DFT results

1. monoclinic ZrO2 (P21/c), Nb on Zr's site next to Si on Zr's site, in its lowest form at each charge: HSE06 hybrid DFT (remark: the supercell may bias an open shell's anisotropy; not checked against measurements) algebraically smallest eigenvalue of P_ij, the elastic dipole tensor, in the 0 charge state (positive if the crystal expands) -22.1 eV, second-largest principal component of the elastic dipole tensor for charge state 0 (positive if the defect expands the lattice) 2.0 eV, elastic dipole tensor, max. principal value (q = 0, > 0 for expansion) 4.1 eV
2. cubic Y2O3 (Ia-3), Ge on Y's site next to a vacancy of Y, in its lowest form at each charge: r2SCAN meta-GGA (remark: not checked against measurements) lowest principal elastic dipole moment at charge -2 and E_F = E_v (positive sign: defect expands the lattice) -8.0 eV, middle of the three eigenvalues of the elastic dipole P, charge state q = -2, Fermi level pinned at the VBM, P > 0 for expansion 3.8 eV, largest principal elastic dipole component, q = -2, Fermi level referenced to and set at the VBM (positive sign for lattice dilation) 15.9 eV
3. monoclinic HfO2, Ta-Sc pair (TaHf–ScHf), in its lowest form at each charge: HSE06 hybrid DFT (remark: the supercell may bias an open shell's anisotropy; not checked against measurements) lowest principal elastic dipole moment at charge +1 and E_F = E_v (positive sign: defect expands the lattice) -8.4 eV, middle of the three eigenvalues of the elastic dipole P, charge state q = +1, Fermi level pinned at the VBM, P > 0 for expansion -3.0 eV, largest principal elastic dipole component, q = +1, Fermi level referenced to and set at the VBM (positive sign for lattice dilation) -2.2 eV
4. hexagonal La2O3, Hf-Al pair (HfLa–AlLa), in its lowest form at each charge: DD-r2SCAN (remark: not checked against measurements) lowest principal elastic dipole moment at charge +1 and E_F = E_v (positive sign: defect expands the lattice) -24.4 eV, middle of the three eigenvalues of the elastic dipole P, charge state q = +1, Fermi level pinned at the VBM, P > 0 for expansion -18.9 eV, largest principal elastic dipole component, q = +1, Fermi level referenced to and set at the VBM (positive sign for lattice dilation) 0.2 eV
5. zincblende GaP, O-Mg pair (OP–MgGa), in its lowest form at each charge: DD-r2SCAN (remark: not checked against measurements) lowest principal elastic dipole moment at charge -2 and E_F = E_v (positive sign: defect expands the lattice) -10.4 eV, middle of the three eigenvalues of the elastic dipole P, charge state q = -2, Fermi level pinned at the VBM, P > 0 for expansion -9.1 eV, largest principal elastic dipole component, q = -2, Fermi level referenced to and set at the VBM (positive sign for lattice dilation) 4.8 eV
6. diamond cubic Si, Cr-Zn pair (Cr(i)–Zn(Si)), in its lowest form at each charge: HSE06 hybrid DFT lowest principal elastic dipole moment at charge +1 and E_F = E_v (positive sign: defect expands the lattice) 3.2 eV, middle of the three eigenvalues of the elastic dipole P, charge state q = +1, Fermi level pinned at the VBM, P > 0 for expansion 3.2 eV, largest principal elastic dipole component, q = +1, Fermi level referenced to and set at the VBM (positive sign for lattice dilation) 11.6 eV
7. tetragonal rutile SnO2, Pd substitutional on Sn (PdSn), in its lowest form at each charge: HSE06 hybrid DFT (remark: the supercell may bias an open shell's anisotropy; not checked against measurements) lowest principal elastic dipole moment at charge -1 and E_F = E_v (positive sign: defect expands the lattice) -1.8 eV, middle of the three eigenvalues of the elastic dipole P, charge state q = -1, Fermi level pinned at the VBM, P > 0 for expansion -1.6 eV, largest principal elastic dipole component, q = -1, Fermi level referenced to and set at the VBM (positive sign for lattice dilation) 4.9 eV
8. theta-Al2O3, interstitial Ta atom (Ta(i)), in the lowest form on its migration path: HSE06 hybrid DFT (remark: a rival form or path lies close; the supercell may bias an open shell's anisotropy; not checked against measurements) lowest principal elastic dipole moment at charge +2 and E_F = E_v (positive sign: defect expands the lattice) 22.4 eV, middle of the three eigenvalues of the elastic dipole P, charge state q = +2, Fermi level pinned at the VBM, P > 0 for expansion 28.3 eV, largest principal elastic dipole component, q = +2, Fermi level referenced to and set at the VBM (positive sign for lattice dilation) 36.1 eV